DFT results

amorphous InGaZnO₄, Ga atom (bonded to 5 O; 3.53 Å from the defect) at an O vacancy holding one H (charge +1; as H on metal; the missing O was bonded to 2 In, 1 Ga and 1 Zn; nearest metals Ga at 2.0 Å, In at 2.3 Å, Zn at 2.3 Å, In at 2.4 Å and Zn at 3.3 Å) / HSE06 on r²SCAN geometries (remark: such values missed their lab check; a learned potential made the glass) / quadrupole interaction constant C_Q of the ⁷¹Ga nucleus -20.2 MHz
amorphous In-Ga oxide (In:Ga = 1:5), Ga atom (bonded to 5 O at 1.88 to 2.02 Å) (the lower in coupling of 2 such), defect-free, quenched sample 2 / HSE06 on r²SCAN geometries (remark: such values missed their lab check; a learned potential made the glass; the sign means little, as η is near 1) / quadrupole interaction constant C_Q of the ⁷¹Ga nucleus -18.0 MHz